compound; space group; system; theory; remark; formation energy [eV]
Ru3Sr2O8; C2/m; neutral Ru vacancy (site 2 of 2), 26-atom cell, μ_i = μ_i(pure element); PET-OMat-S (machine-learned potential); -; 1.12
Ga3InTe3S; P3m1; neutral Ga vacancy (site 2 of 3), 32-atom cell, μ_i = μ_i(pure element); LDA; doubtful: it includes the strain energy of another functional's geometry; 2.15
KNaTa2O6; Amm2; neutral Na-on-K antisite, 40-atom cell, from the pure elements; MACE-MPA-0 (machine-learned potential); doubtful; 0.13
AlInAg6; R-3; neutral interstitial In, 32-atom cell, μ_i = μ_i(pure element); TM; doubtful: it includes the strain energy of another functional's geometry; -0.39